Computed values

fluorinated monoclinic ZrO2(-111), with 18.0 F per nm², etch step *ZrF4 + HF(g) → *ZrF4-F + H (on 1 O) (HF splitting its H-F bond), at a site with one Zr that starts bonded to O at 1.97, O at 1.99, O at 2.24, F at 2.02, F at 2.07, F at 2.16 and F at 2.36 Å, 1.33 nm² cell by r2SCAN+rVV10 (remark: the product is barely a minimum; the surface is metastable, as it has a lower form) -> new Zr-F bond length in the product 1.96 Å